DFT results

When inverse spinel Mg2SnO4 (Imma) (+1.5% shear strain between [010] and [001]) is calculated with LAK (remark: doubtful), the directionally averaged hole effective mass (harmonic mean) is 2.211 mₑ.
We ran TPSS on orthorhombic MnCoPtNi (Pmm2) and found that its density of states N(E) averaged over approximately EF ± 0.2 eV is 0.859 states/eV per atom, its mean Fermi speed is 2.859 10⁵ m/s, its spin polarization P close to the Fermi level is -26.40 % and its largest local spin magnetic moment μ_spin is 3.304 Bohr magnetons.